First-principles data

Crystal & Space group & System & Method & Conduction band minimum below the vacuum level [eV] \\
\hline
CsK$_2$Br$_3$(010) surface & Immm, no. 71 & 3.4 Å thick film & DFT (r2SCAN) & 0.99 \\
Tl$_2$Cu$_2$HfSe$_4$(010) surface & C2/m, no. 12 & 3.8 Å thick film & hybrid DFT (HSE06) & 3.77 \\
RhTeBr & P2$_1$/m, no. 11 & two-dimensional (2D) nanosheet, 2 ML & r2SCAN+rVV10 & 5.44 \\
RaSr$_2$F$_6$(100) surface & I4/mmm, no. 139 & 4.2 Å thick film & DFT (r2SCAN) & 0.75 \\
Tl$_2$TeCl$_2$Br$_4$(110) surface & C2/m, no. 12 & 11.9 Å thick film & DFT (r2SCAN) & 4.22 \\
ZrTi2Sn2S10 & C2/m & sheet, 1 layer & SOGGA & 5.75 \\
Y$_2$NiF$_8$(110) surface & C2/m, no. 12 & 11.0 Å thick film & HSEsol & 1.78 \\
MgSbSe2I & C2/m & (010) surface, 6.1 Å film & DFT (PBEsol) & 4.49 \\
Cu$_2$SiS$_3$(110) surface & Cmc2$_1$, no. 36 & 10.9 Å thick film & hybrid DFT (HSE06) & 3.50 \\
SrWO$_4$(010) surface & P2/c, no. 13 & 17.3 Å thick film & DFT (PBEsol) & 3.45 \\
fergusonite LuNbO$_4$(010) surface & C2/c, no. 15 & 5.4 Å thick film & DFT (r2SCAN) & 3.07 \\
LiNbWO$_6$(100) surface & P$\bar{4}$2$_1$m, no. 113 & 4.7 Å thick film & optPBE-vdW & 4.28 \\